DFT results

According to hybrid DFT (HSE06), Sc3As2Se in C2/c (remark: doubtful: it includes the strain energy of another functional's geometry) has an energy of formation of -1.72 eV/atom.
According to DFT (PBEsol), Hf4ZrC5 (hafnium zirconium carbide) in I4/m has an energy of formation of -0.99 eV/atom.
At the DFT (LDA) level, SrBe2N2 (strontium beryllium nitride) in I4/mcm (remark: doubtful: it includes the strain energy of another functional's geometry) shows an energy of formation of -1.29 eV/atom.
At the hybrid DFT (HSE06) level, Ti3Zn2Ga intermetallic in Cmmm (remark: doubtful: it includes the strain energy of another functional's geometry) shows an energy of formation of -0.29 eV/atom.
At the hybrid DFT (HSE06) level, HfScNi2Al10 intermetallic in I4/mmm (remark: doubtful: it includes the strain energy of another functional's geometry) shows an energy of formation of -0.51 eV/atom.
According to DFT (r2SCAN), vanadium(II) oxide in R-3m has an energy of formation of -1.84 eV/atom. When VO (face-centred cubic, NaCl type, Fm-3m) is measured, the formation enthalpy is -432 kJ/mol (298 K).
According to DFT (PBEsol), Cu4Ni2InSn intermetallic in Imma has an energy of formation of -0.05 eV/atom.
At the rev-vdW-DF2 level, MoSSe in Pmma shows an energy of formation of -0.86 eV/atom.
At the WC level, KAuCl2 (potassium gold chloride) in C2/m (remark: doubtful: it includes the strain energy of another functional's geometry) shows an energy of formation of -1.06 eV/atom.
According to SevenNet-l3i5 (machine-learned potential), Nb2AlW12 intermetallic in I4/m has an energy of formation of -0.04 eV/atom.
At the MACE-MPA-0 (machine-learned potential) level, orthorhombic perovskite bismuth indate in Pna21 shows an energy of formation of -1.54 eV/atom.
According to GAM, In3AlGa2As3Sb3 in P31m has an energy of formation of -0.05 eV/atom.
According to SevenNet-0 (machine-learned potential), Ti2In2N (titanium indium nitride) in R-3m has an energy of formation of -0.86 eV/atom.
According to hybrid DFT (HSE06), Sn4Cd2Te3S3 in Amm2 has an energy of formation of -0.31 eV/atom.
At the PET-OMat-S (machine-learned potential) level, Sc2Ni3Si (scandium nickel silicide) in P63/mmc shows an energy of formation of -0.73 eV/atom.
According to PET-OMat-S+D3(BJ) (machine-learned potential), WMoSSe3 in P21/m has an energy of formation of -0.71 eV/atom.
According to DFT (PBEsol), AuCuIn intermetallic in I4mm has an energy of formation of -0.07 eV/atom.
At the SevenNet-l3i5 (machine-learned potential) level, InSb2Se in R3m (remark: doubtful: it includes the strain energy of another functional's geometry) shows an energy of formation of -0.18 eV/atom.
According to r²SCAN+SOC, Pt4PdZn5 in P4/mmm (remark: doubtful: it includes the strain energy of another functional's geometry) has an energy of formation of -0.59 eV/atom.
At the DFT (PBEsol) level, WIrCo2 intermetallic in Cmcm shows an energy of formation of -0.23 eV/atom.
At the rVV10 level, HfZrS2Te2 in P2/m shows an energy of formation of -1.23 eV/atom.
At the MS-PBEl level, Mg4Au2Sn intermetallic in R-3m shows an energy of formation of -0.44 eV/atom.
At the PET-MAD-S 1.6 (machine-learned potential) level, Sr3LiPd3 intermetallic in Cmcm shows an energy of formation of -0.57 eV/atom.
At the MACE-MPA-0 (machine-learned potential) level, Zr5NO2 in C2/c shows an energy of formation of -1.81 eV/atom.